At the r2SCAN+rVV10 level, Si2H2Cl4 (P21/c) shows a shortest bond length from Cl to its first coordination sphere of 2.050 Å and a first-shell Cl bond distance (max.) of 2.051 Å.
According to r2SCAN+D3(BJ), C4H8Cl2N8Zn (P21/c) has a shortest bond length from Cl to its first coordination sphere of 2.238 Å and a first-shell Cl bond distance (max.) of 2.601 Å.
At the r2SCAN+rVV10 level, Pb2ZnO2Cl2 (C2/m) shows a shortest bond length from Cl to its first coordination sphere of 2.684 Å and a first-shell Cl bond distance (max.) of 2.684 Å.
At the rVV10 level, C6H20Cl2N2O10 (C2/c) shows a shortest bond length from Cl to its first coordination sphere of 1.468 Å and a first-shell Cl bond distance (max.) of 1.487 Å.